DFT results

* the gas-phase ligand exchange SiCl(CH2CH3)(CH3)2 + Zn(C2H5)2 → SiCl(CH2CH3)2(CH3) + Zn(C2H5)(CH3): ωB97X-D3(BJ) Si-C distance (new bond in the first product) 1.87 Å, Si-C Mayer bond order (new bond in the first product) 1.10, Hirshfeld charge on the Si in the first product 0.38 e, Zn-C distance (new bond in the second product) 1.94 Å, Zn-C Mayer bond order (new bond in the second product) 1.01, Hirshfeld charge on the Zn in the second product 0.48 e
* second intermediate in the aqueous cleavage of the Si-C bond of SiF3-CH2NH2 (a cluster model of a low-k film, as made or after a plasma) by HF, 3 further explicit waters, etchant at 1 mol/L, associative path; at this point: adduct: B3LYP-D4/C-PCM Si-C distance (bond to the leaving group) 1.935 Å, Si-O distance (new bond) 2.026 Å, angle between the new bond and the bond to the leaving group 87 degrees
* second intermediate in the aqueous cleavage of the Si-C bond of SiF3-CH2OH (a cluster model of a low-k film, as made or after a plasma) by HF2⁻, 3 further explicit waters, etchant at 1 mol/L, associative path; at this point: adduct: B3LYP-D4/C-PCM Si-C distance (bond to the leaving group) 1.943 Å
* the product complex of the gas-phase reaction Ru(C2H5)Cp(CO)2 + Si(OH)3(Si(OH)3) → Ru(Si(OH)3)(C2H5)(CO)2 + Si(OH)3(cyclo[CHCHCHCHCH]), singlet; second reactant: a molecular model of an oxygen vacancy, which is an Si-Si bond; surface modeled: silica: ωB97X-D3(BJ) Si-C distance (bond that the reaction forms) 1.87 Å, Si-C Mayer bond order (bond that the reaction forms) 1.00